According to VASP (PBE, initial state), F–Si–NH–Si–OCH3 dimers has a N 1s core-level shift of -0.26 eV and a Si 2p chemical shift for the right-hand atom of 0.50 eV.
According to r2SCAN ΔSCF with a full core hole, NC–Si–S–Si–F dimers at +1.5% strain has a N 1s core-level shift of -1.23 eV and a Si 2p chemical shift for the right-hand atom of 1.28 eV.